[r2SCAN meta-GGA] Zn2SnO4 (P4122) with W/(W+Sn) = 6.25% (7.7×10²⁰ cm⁻³), without spin-orbit coupling, periodic arrangement of neutral dopant atoms, undoped bulk r2SCAN cell dimensions (remark: not checked against measurements; dopant states pin the Fermi level, so the carrier count is an estimate): share of the conduction band edge on W = 9.3 %, spin splitting of the conduction band edge (minority minus majority) = 0.023 eV